Formula & System & Functional & Remark & Quadrupole coupling C_Q of ¹⁷O [MHz] & Field-gradient asymmetry η \\
\hline
low-density a-InGaZnO$_4$ model with ρ = 4.75 g·cm⁻³ & O atom (of a hydroxyl; neighbours In at 2.12 Å (which has 5 O), In at 2.40 Å (5 O); H at 0.979 Å; 0.98 Å from the defect) at interstitial H (charge +1; as a hydroxyl; nearest metals In at 2.6 Å, In at 2.6 Å, In at 3.0 Å, Ga at 3.0 Å and Zn at 3.3 Å) & DFT (r2SCAN) & such values missed their lab check; a learned potential made the glass; the sign means little, as η is near 1 & 5.70 & 0.99 \\